First-principles data

formula	symmetry	case	theory	remark	substitution energy [eV]
MgGeP2	I-42d	Bi-on-Mg substitution (Bi(Mg)), 1-in-10 replacement	mBEEF	doubtful: it includes the strain energy of another functional's geometry	3.66
ramsdellite-type TiO2	-	Ge-on-O substitution (Ge(O)) (site 2 of 2), 1-in-16 replacement	MACE-MPA-0 (machine-learned potential)	-	6.22